bare Ir(111), O atom (bonded to H, and to 2 Ir of the surface) of intact adsorbed OH, coverage 0.98 per nm² by PBEsol ΔSCF on r2SCAN+rVV10 geometries (remark: not checked against measurements) -> O 1s binding energy shift relative to O bonded to 2 H in gas-phase H2O, with the work function of the adsorbate-free surface added -3.40 eV
gas-phase dissociative electron attachment e⁻ + Si(SiMe3)Cl3 → Si(SiMe3)Cl2 + Cl⁻ by B2GP-PLYP-D3(BJ)//ωB97X-D3(BJ) (remark: not checked against measurements) -> 0 K thermochemical threshold energy 1.05 eV
atomic Cl adsorbed on diamond(100)-(2×1), with one H on each dimer atom, θ = 0.99 nm⁻² by RPBE-D3//r2SCAN+rVV10 (remark: not checked against measurements; the gap nearly closes, so it's sensitive to the cell and method) -> adsorption energy (negative if bound) -0.99 eV, adsorption energy per half Cl2 molecule consumed, free Cl2 as reference 0.30 eV
amorphous In-Ga-Zn oxide (In:Ga:Zn = 1:2:1), O atom (bonded to 1 In, 1 Ga and 2 Zn; 2.81 Å from the defect) at an O vacancy holding one H (charge +1; as H on metal; the missing O was bonded to 1 In, 1 Ga and 1 Zn; nearest metals Ga at 1.7 Å, Zn at 1.9 Å, In at 2.9 Å, Zn at 3.5 Å and Ga at 3.5 Å) by LAK on r2SCAN geometries (remark: such values missed their lab check; a learned potential made the glass; includes a lasting rearrangement of the glass) -> oxygen-17 quadrupolar coupling C_Q 2.52 MHz